1. CdSr2PSb (Cmc2_1): DD-RSH-CAM calculated lowest direct band-gap energy E_dir 1.063 eV
2. In7NP6 (I-4m2): PET-OMAD-S (machine-learned potential) bulk modulus K 72 GPa
3. ScRhTe (F-43m), +0.75% biaxial strain in the (001) plane: r²SCAN ΔE vs. the undeformed cell 1.370 meV/atom, avg. in-plane stress (+ = tension) 1.410 GPa
4. In4NPAs2 (R3m), -2% uniaxial strain along [1-100]: r²SCAN (remark: without LO-TO splitting) highest phonon wavenumber at q = 0 (without LO–TO splitting) 506 cm-1
5. ScSn2SbS5 (R3m): r2SCAN+rVV10 elastic stiffness constant C33 25.75 GPa, elastic stiffness constant C44 10.75 GPa, Hill-averaged Poisson ratio 0.268
6. PuCs2Br3Cl3 (P1): PET-OMat-S (machine-learned potential) average volume per atom 38.3 Å3/atom
7. NaK2As (F-43m): MACE-MPA-0 (machine-learned potential) wavenumber of the lowest-lying optical phonon at the Brillouin zone centre (negative if imaginary) 82.94 cm-1
8. NbW3RuC5 (P3m1): WC calculated electronic band gap 0.00 eV
9. CdCu4Ca (F-43m): MACE-MPA-0 (machine-learned potential) bulk modulus K 77 GPa
10. AlAg4 (Immm): PBEsol DOS near E_F (about ±0.2 eV) 0.245 states/eV per atom, G_VRH 32.59 GPa, E_VRH 89.53 GPa, Hill-averaged Poisson ratio 0.373, longitudinal sound speed in the polycrystalline material 4.161 km s⁻¹, transverse elastic wave velocity in the polycrystal 1.870 km s⁻¹
11. ZnInNO (Pmc21): vdW-DF-cx average volume per atom 14.1 Å3/atom
12. AlZnIrTi (F-43m), -3% uniaxial strain along [111]: PBEsol+DMFT maximum PM-phase persistent d-shell moment 0.015 μ_B, highest instantaneous on-site magnetic moment of the d electrons 1.617 μ_B
13. Ba4SbTe2I (I4/mmm): r²SCAN wavenumber of the lowest-lying optical phonon at the Brillouin zone centre (negative if imaginary) 40.29 cm-1
14. Sc2CS (I-42d): OFR2 average volume per atom 17.2 Å3/atom
15. ZrHfSi2As2 (P4mm): PBEsol (ρλ)_c 50.82 10⁻¹⁶ Ω m², Hill-averaged Poisson ratio 0.224, longitudinal sound speed in the polycrystalline material 5.801 km s⁻¹, transverse elastic wave velocity in the polycrystal 3.458 km s⁻¹, Debye temperature (elastic) 439.5 K
16. In4SiO8 (C2/m): PBEsol bulk modulus K 72 GPa
17. In2AlN3 (P3m1): PET-OMAD-S (machine-learned potential) average volume per atom 13.8 Å3/atom
18. Cd2Rb2F4BrCl (I4mm): HSE06 calculated electronic band gap 4.52 eV
19. CsTaO3 (Pm-3m): LDA calculated lowest direct band-gap energy E_dir 1.743 eV
20. Y2Te3 (Fddd): DD-RSH-CAM calculated electronic band gap 1.41 eV
21. Ti2N2Se (P-3m1): PET-OMat-S (machine-learned potential) average volume per atom 13.1 Å3/atom
22. Mg5S4Te (I-4m2): PBEsol average electron effective mass 0.25 mₑ
23. Bi2BaO6 (P-31m): PBEsol average volume per atom 17.3 Å3/atom
24. Zn3AuPt2 (P4/mmm): PBEsol DOS near E_F (about ±0.2 eV) 0.270 states/eV per atom, G_VRH 49.92 GPa, E_VRH 136.8 GPa, elastic stiffness constant C11 255.4 GPa, elastic stiffness constant C12 131.5 GPa, elastic stiffness constant C13 154.0 GPa